We ran BEEF-vdW on a neutral interstitial Cu atom in Cd2SnSiAs4 (space group I-42m) (calculated in a cell of 32 atoms) and found that its density of states within about 0.4 eV of the Fermi level is 0.144 states/eV per atom.
When substitutional Zr on the Mo site in AlB2-type molybdenum diboride (on 1 of 18 sublattice sites) is calculated with PET-MAD-S 1.6 (machine-learned potential), the substitution energy is -2.58 eV.
We ran PBEsol on Sb substituting for Pb in TiPdPb (space group F-43m) (1 in 8) and found that its substitution energy is -0.70 eV.
We ran PBEsol on the neutral Sb vacancy in Ti6PdSb2 (space group P31m) (27 atoms per supercell, pure elements as reference) and found that its formation energy is 4.07 eV.
We ran PBEsol+D3 on a neutral interstitial Li atom in TlGeSbBr6 (space group P312) (calculated in a cell of 27 atoms) (remark: doubtful: the moment doesn't fit the electron count, so bands are partly filled on this k-mesh) and found that its net spin moment of the cell is 0.710 μB and its largest spin moment on one atom is 0.056 μB.
When a neutral C antisite on the N site (site 2 of 3) in TaMo3CN3 (space group P3m1) (calculated in a cell of 32 atoms) is calculated with PBEsol, the density of states within about 0.4 eV of the Fermi level is 0.315 states/eV per atom.
When the SrPtZn(10-10) surface (space group P-62m) (d_slab = 12.5 Å) is calculated with HSE06 (remark: doubtful: it includes the strain energy of another functional's geometry), the surface energy is 0.80 J/m².
When the neutral Al vacancy (next to 1 Br) in Al2Te2ClBr (space group Cm) (36 atoms per supercell, pure elements as reference) is calculated with MACE-MPA-0 (machine-learned potential) (remark: doubtful: it includes the strain energy of another functional's geometry), the formation energy is 3.03 eV.
When TiTaNbRh (space group P4mm) is calculated with PET-OMat-S (machine-learned potential), the formation energy is -0.35 eV per atom.
When the Co2NiAg(110) surface (space group P4mm) (d_slab = 3.7 Å) is calculated with GAM (remark: doubtful: it includes the strain energy of another functional's geometry), the surface energy is 1.63 J/m².
When substitutional Ni on the Sc site in wolframite-type scandium niobate (on 1 of 4 sublattice sites) is calculated with PBEsol, the net spin moment of the cell is 1 μB and the largest spin moment on one atom is 0.736 μB.
We ran HSE06 on substitutional Zr on the Ti site in Ti6Rh7Al16 (space group Fm-3m) (on 1 of 6 sublattice sites) and found that its density of states within about 0.4 eV of the Fermi level is 0.388 states/eV per atom.
When the Cs2GeSeTe(010) surface (space group P2_1/m) (d_slab = 8.8 Å) is calculated with r2SCAN, the ionization potential is 3.24 eV.
We ran PET-OMat-S (machine-learned potential) on Ti4CrAlN2 (space group P-6m2) and found that its lowest optical phonon at the zone centre (negative if imaginary) is 60.11 cm⁻¹.
We ran HISS on DyAgPb (space group P63mc) and found that its net magnetic moment is 1.68 μB per atom.
We ran PBEsol+DMFT on NiCr2S4 (space group I4_1/amd) and found that its largest lasting moment of a d shell in the paramagnet is 2.721 μB and its largest instantaneous moment of a d shell is 3.064 μB.
When the ZrMn6Ge6(10-11) surface (space group P6/mmm) (d_slab = 3.8 Å) is calculated with r2SCAN, the density of states within about 0.2 eV of the Fermi level is 0.590 states/eV per atom, the spin polarisation near the Fermi level is -28.87 % and the largest spin moment on one atom is 3.893 μB.
When a neutral interstitial H atom in RbScHgBr6 (space group P312) (27 atoms per supercell, pure elements as reference) is calculated with HSE06 (remark: doubtful: it includes the strain energy of another functional's geometry), the formation energy is 1.81 eV.
We ran HSE06 on the HfZrCoAs(001) surface (space group P2_1/m) (d_slab = 14.0 Å) and found that its theoretical band gap is 0.00 eV.
When Hf4Zr2GaBi2 (space group Amm2) is calculated with r2SCAN, the density is 11.50 g/cm³, the mean distance to the nearest neighbour is 2.850 Å, the lattice constant a is 3.977 Å, the lattice constant b is 13.18 Å, the lattice constant c is 7.631 Å and the mean distance from Hf to its 11 nearest neighbours is 3.129 Å.
When Mn substituting for In in D019 Ti3In (space group P63/mmc) (1 in 6) is calculated with r2SCAN (remark: doubtful: the cells may be in different spin or electronic states, so their differences needn't come from the stated change), the lattice constant a is 5.866 Å, the lattice constant c is 4.806 Å, the mean distance from the doped site to its 12 nearest neighbours is 2.887 Å and the change in volume per atom is -0.427 %.
When substitutional Ge on the As site in CdSnPAs (space group I2_12_12_1) (on 1 of 10 sublattice sites) is calculated with PET-OMat-S (machine-learned potential), the substitution energy is 0.88 eV.
When substitutional Sb on the N site (site 1 of 3) in Ta2Nb4CN5 (space group P-6m2) (on 1 of 20 sublattice sites) is calculated with PBEsol, the substitution energy is 9.65 eV.
We ran r2SCAN on the Hf3Ti2In(010) surface (space group Cmmm) (d_slab = 19.8 Å) and found that its mean distance to the nearest neighbour is 2.973 Å, its distance between the film's outermost nuclei is 17.70 Å and its shortest distance between two atoms is 2.918 Å.